DFT-PBEsol predicts that cesium sodium mercury telluride (CsNaHgTe2) (space group I-4m2, #119) has a formation energy per atom of -0.72 eV per atom.
MACE-MPA-0 (machine-learned potential) gives ordered Cd0.5Zn0.5SnAs2 (space group I-4, #82) a formation energy per atom of -0.16 eV per atom.
rSCAN predicts that silver cadmium indium selenide (AgCd2InSe4) (space group I-42m, #121) (remark: doubtful: it includes the strain energy of another functional's geometry) has a formation energy per atom of -0.64 eV per atom.
DFT-PBEsol gives In2BP3 (space group Imm2, #44) a formation energy per atom of -0.07 eV per atom.
DFT-PBEsol predicts that the Lu-Pd-Ag-Au compound Lu3Pd6AgAu2 (space group C2/m, #12) has a formation energy per atom of -0.84 eV per atom.
DFT-HSE06 gives the Pd-Ga compound Pd8Ga (space group I4/mmm, #139) a formation energy per atom of -0.31 eV per atom.
DFT-PBEsol gives the Zr-Rh-Ga compound Zr4RhGa (space group I422, #97) a formation energy per atom of -0.53 eV per atom.
DFT-PBEsol predicts that RbKN2F (space group C2/m, #12) has a formation energy per atom of -1.15 eV per atom.
DFT-PBEsol gives Sn2GeSe2S (space group Cm, #8) a formation energy per atom of -0.38 eV per atom.
PET-MAD-S 1.6 (machine-learned potential) gives Hg6SSeTe4 (space group P3m1) a formation energy per atom of -0.20 eV per atom.
PET-OMAD-S (machine-learned potential) predicts that magnesium lead selenide (Mg3PbSe4) (space group I-42m, #121) has a formation energy per atom of -0.95 eV per atom.
DFT-r2SCAN predicts that ordered Al0.25Ga0.75P0.75As0.25 (space group R3m, #160) has a formation energy per atom of -0.55 eV per atom.